{"compound": "LaIr2Sn2", "space_group": "I4/mmm", "method": "SevenNet-l3i5 (machine-learned potential)", "remark": "doubtful: it relaxed to a cell whose proportions differ from the given one's by over 8%; without LO-TO splitting", "highest zone-center phonon frequency [cm-1]": 199}
{"compound": "Ba3Ti2O3S4", "space_group": "P63", "method": "CHGNet 0.3.0 (machine-learned potential)", "remark": "without LO-TO splitting", "highest zone-center phonon frequency [cm-1]": 704}
{"compound": "Sc3IrRhPb", "space_group": "I4/mmm", "method": "PET-MAD-S 1.6 (machine-learned potential)", "remark": "without LO-TO splitting", "highest zone-center phonon frequency [cm-1]": 300}
{"compound": "hcp cadmium metal", "system": "at 1.5 GPa", "method": "r2SCAN", "remark": "without LO-TO splitting", "highest zone-center phonon frequency [cm-1]": 115}
{"compound": "Nb4ZrC4", "space_group": "I4/m", "method": "PET-MAD-S 1.6 (machine-learned potential)", "remark": "without LO-TO splitting", "highest zone-center phonon frequency [cm-1]": 620}
{"compound": "Cu3IrZn8", "space_group": "Pm-3m", "method": "HSE06", "remark": "without LO-TO splitting", "highest zone-center phonon frequency [cm-1]": 204}
{"compound": "Mg4IrPdIn2", "space_group": "P-6m2", "method": "MACE-MPA-0 (machine-learned potential)", "remark": "without LO-TO splitting", "highest zone-center phonon frequency [cm-1]": 287}
{"compound": "HfZrCuNiSn4", "space_group": "Pmm2", "method": "MACE-MPA-0 (machine-learned potential)", "remark": "without LO-TO splitting", "highest zone-center phonon frequency [cm-1]": 197}